Calculated properties

PET-OMat-S (machine-learned potential) predicts that InGaAl2P2Sb2 [No. 3] ((001) biaxial strain, ε = -1.2%) has a lowest optical-branch frequency at the BZ center (negative for an imaginary mode) of 52.64 cm-1.
DFT-r2SCAN predicts that rock-salt CdS [No. 225] ((110) biaxial strain, ε = +1%) has a lowest optical-branch frequency at the BZ center (negative for an imaginary mode) of 117.3 cm-1.
PET-MAD-S 1.6 (machine-learned potential) gives V2AlC MAX phase (under uniaxial strain of +4.5% in the [1-100] direction, other dimensions fixed) a lowest optical-branch frequency at the BZ center (negative for an imaginary mode) of 98.99 cm-1.
DFT-r2SCAN predicts that NiAu2Zn [No. 47] has a lowest optical-branch frequency at the BZ center (negative for an imaginary mode) of 67.15 cm-1.
DFT-PBEsol predicts that NiAuBi3 [P21/m] (+2.25% shear strain between [010] and [001]) has a lowest optical-branch frequency at the BZ center (negative for an imaginary mode) of 30.41 cm-1.
DFT-r2SCAN gives ScNi2In [Fm-3m] a lowest optical-branch frequency at the BZ center (negative for an imaginary mode) of 122.7 cm-1.
DFT-PBEsol predicts that ZrV5Sn2 [No. 115] has a lowest optical-branch frequency at the BZ center (negative for an imaginary mode) of 87.75 cm-1.
DFT-HSE06 gives Nb5Fe [No. 65] a lowest optical-branch frequency at the BZ center (negative for an imaginary mode) of 155.2 cm-1.
DFT-PBEsol gives Ga3AlN2P2 [No. 8] (uniaxial strain ε = -0.75% along [010]) a lowest optical-branch frequency at the BZ center (negative for an imaginary mode) of 76.98 cm-1.
DFT-PBEsol predicts that Sc4PdHg [No. 123] has a lowest optical-branch frequency at the BZ center (negative for an imaginary mode) of 62.01 cm-1.
DFT-r2SCAN gives SiO2 [No. 182] (uniaxial strain ε = +2.4% along [0001]) a lowest optical-branch frequency at the BZ center (negative for an imaginary mode) of 36.42 cm-1.
DFT-r2SCAN predicts that Y2GeS [No. 122] has a lowest optical-branch frequency at the BZ center (negative for an imaginary mode) of 44.55 cm-1.
DFT-r2SCAN gives delafossite CuInO2 [R-3m] a lowest optical-branch frequency at the BZ center (negative for an imaginary mode) of 127.4 cm-1.
r2SCAN+D3(BJ) predicts that CaCu2SiS4 [No. 121] (uniaxial strain ε = +1.6% along [100]) has a lowest optical-branch frequency at the BZ center (negative for an imaginary mode) of 66.48 cm-1, a ⟨ε∞⟩ of 6.301 and an orientationally averaged refractive index in the long-wavelength limit of 2.510.
As measured, HfO2 (phase not stated) has a thermal conductivity of 1.1 W/(m K) (298 K). DFT-PBEsol gives polar orthorhombic HfO2 [No. 29] a lowest optical-branch frequency at the BZ center (negative for an imaginary mode) of 120.0 cm-1, an orientation-averaged phonon thermal conductivity at 300 K of 11.69 W/(m K) and a Tr(κL)/3 at 300 K with zero isotopic mass variance of 11.73 W/(m K).
r2SCAN+D3(BJ)-ATM predicts that KTlO2 [No. 194] (with the lattice vectors of KInO2) has a lowest optical-branch frequency at the BZ center (negative for an imaginary mode) of 48.05 cm-1, a ⟨ε∞⟩ of 4.330 and an orientationally averaged refractive index in the long-wavelength limit of 2.081.